Calculations on the reaction SiHCl(g) + H* → SiH2Cl* (insertion in a surface bond) at a surface Si atom on H-terminated 3C-SiC(001)-(2×1) (1.52 nm² surface cell) with r2SCAN+rVV10 yield a TS distance between the two Si atoms that become bonded of 2.38 Å, a TS distance between the Si and H atoms that become bonded of 1.67 Å, a transition-state interatomic distance of the Si–H bond broken in the reaction of 1.73 Å and a lower limit of the transition-state imaginary frequency of 293 cm-1.